Computed values

GeSiO4 (001) (P21), 14.3 Å film / PBE+D3 / calculated electronic band gap 2.7 eV